- Pt$_3$Ru$_5$ [P$\bar{6}$m2, No. 187], +2% (0001) biaxial strain: MACE-MPA-0 (machine-learned potential) strain-induced change in total energy 20.75 meV atom⁻¹, half-trace of the in-plane stress tensor (compression negative) 10.79 GPa